Computed values

crystal  space group  case  functional  work function [eV]
Hf3SiC (110)  Cmcm  film thickness 6.5 Å  DFT (r2SCAN)  3.47